According to r2SCAN, La2AuZnAg2 [Cm] has a density of states within about 0.4 eV of the Fermi energy of 0.697 states/eV per atom and a Γ-point frequency of the computational cell's topmost phonon branch of 172.6 cm⁻¹.
At the PBEsol level, Pb<sub>6</sub>SnSe<sub>7</sub> [I4/mmm] (remark: without LO-TO splitting) shows an ω<sub>max</sub>(Γ) of 147 cm⁻¹.